Calculated properties

According to PBE+D3(BJ), the point defect Cl_S (next to 3 Hf) in Hf3S4Se4Zr [P3m1] (1/12 substitution) has a lattice parameter along the a axis of 7.312 Å, a lattice parameter c of 5.943 Å, an average distance from the dopant site to its 3 nearest neighbors of 2.687 Å and a change in cell volume per atom of -0.135 %.